compound, symmetry, functional, isotropic shear modulus μ (Hill approximation) [GPa], Hill-averaged Young's modulus [GPa], C11 [GPa], C12 [GPa], C44 [GPa], Poisson's ratio (Voigt–Reuss–Hill average)
AgCo4Nb, F-43m, PET-OMat-S (machine-learned potential), 70.94, 186.8, 249.1, 129.8, 79.62, 0.316